Simulation summary

crystal, symmetry, functional, result
ZnPtK2, "P-3m1, No. 164", r2SCAN, mean atomic volume 32.1 Å^3/atom
CsTlSe2, C2/c, PBE, calculated E_g (direct) 1.40 eV
WNiRbCl6, "P222_1, No. 17", r2SCAN+U+rVV10, crystal density 3.61 g cm⁻³; decomposition energy (negative if stable) 70 meV atom⁻¹
CrCsF3, "P4/mbm, No. 127", PBE, mean atomic volume 18.3 Å^3/atom
KCrMoF6, I-4m2, r2SCAN, mean atomic volume 15.8 Å^3/atom
cotunnite-type PbBr2, -, a fit to the RPA's screening (on r2SCAN's bands), inverse range of the dielectric screening 1.19 Å⁻¹
Th2Ru3Ga, R-3m, r2SCAN, magnetic moment 0.00 μB per atom
MnPd2F6, Cmmm, r2SCAN+U, calculated E_g (direct) 1.40 eV